Simulation summary

formula & case & method & remark & core-level Zr 3d binding-energy shift (relative to the perfect crystal) [eV] \\
\hline
monoclinic ZrO2 & germanium substituting for zirconium complexed with nitrogen substituting for oxygen (Ge_Zr–N_O), charge -1, on the O site with 4 Zr at 2.15 to 2.27 Å, atom: Zr with 6 O at 2.06 to 2.28 Å and 1 N at 2.26 Å, 2.3 Å from the defect & HSE06 ΔSCF on r²SCAN geometries & such values missed their lab check, which had only other elements & -0.65 \\